Computed values

crystal & space group & case & theory & remark & ionization potential [eV] & lab value \\
\hline
(11-20) Hg2AsI surface & No. 160 & t_film = 9.0 Å & PBE & - & 4.90 & - \\
ordered BiSbS1.5Te1.5 & - & nanosheet & HSE06 & doubtful & 6.43 & - \\
alpha-cristobalite-like CO2 & P41212 & (001) surface, 12.7 Å film & B3LYP & - & 10.70 & - \\
(100) ordered In0.6Al0.4P surface & No. 119 & t_film = 4.0 Å & PBE & - & 5.49 & - \\
herzenbergite (SnS) & - & nanosheet, 2-layer & vdW-DF-cx & - & 4.42 & SnS (Pnma): ionisation energy 4.71 eV (single crystal, 300 K, XPS) \\
(110) zinc-blende BP surface & - & t_film = 6.4 Å & rSCAN & - & 6.04 & - \\
(100) Al3PAs2 surface & No. 119 & t_film = 4.0 Å & revPBE & - & 5.64 & - \\
(110) zinc-blende Si0.5Ge0.5 surface & No. 216 & hydrogen-terminated film, 6.0 Å thick & PBE & - & 4.75 & - \\
HfSn2S5Se & No. 8 & nanosheet, 2-layer & HSE06@PBE & - & 6.62 & - \\
(100) In2GaP3 surface & No. 119 & t_film = 6.1 Å & PBE & - & 5.10 & - \\
hexagonal GaTe & - & nanosheet, 3-layer & r2SCAN+D3(BJ) & - & 4.96 & GaTe (C2/m): ionisation energy 4.95 eV \\
Ga3AlN2P2 & Cm & (010) surface, 8.8 Å film & r2SCAN+D3(BJ) & - & 5.55 & - \\